First-principles data

Formula & Symmetry & System & Functional & Electron affinity χ [eV] \\
\hline
magnesium dicarbide(110) & P4_2/mnm & 8.3 Å slab & r²SCAN & 3.51 \\
TlNi3O6 & C2/m & (010) surface, 16.9 Å film & HSE & 5.12 \\
cadmium germanium nitride & - & (010)-cut slab, ~14 Å thick, indexed on the ordered crystal's axes, outermost Cd replaced by Hg & GGA-PBEsol & 4.95 \\
RbSrCl2Br & P4/mbm & (100) surface, 7.6 Å film & r²SCAN & 1.70 \\
La3NPBi(010) & P2_1/m & 8.6 Å slab & GGA-PBEsol & 2.46 \\
zinc molybdenum nitride (ZnMoN2) & P6_3/mmc & (11-20) face, 5.8 Å slab & GGA-PBEsol & 4.00 \\
HfSn2S4Se2 & C2/m & two-dimensional crystal, thickness of 2 layers & r²SCAN+D3(BJ) & 5.53 \\
lanthanum lutetium oxide(11-20) & P3m1 & 5.6 Å slab & SCAN & 1.23 \\
Mg2CdSe2Te(100) & Cmc2_1 & 6.5 Å slab & GGA-PBEsol & 3.43 \\
scandium indium nitride (Sc2InN3) & Cmcm & (001) face, 6.8 Å slab & r²SCAN+D3(BJ)-ATM & 2.35 \\
rubidium potassium sodium antimonide (RbKNaSb) & P-3m1 & (10-10) face, 14.6 Å slab & HSE & 2.31 \\
fluorite-type uranium dinitride(111) & - & 18.1 Å slab & GGA-PBEsol & 4.69 \\